Simulation summary

Within B2GP-PLYP-D3(BJ)//ωB97X-D3(BJ), the gas-phase dissociative electron attachment e⁻ + HfCl3(Me-amd) → HfCl2(Me-amd) + Cl⁻ (Me-amd: N,N'-dimethylacetamidinato) (remark: not checked against measurements) is found to have a thermodynamic threshold (T = 0 K) of 1.77 eV.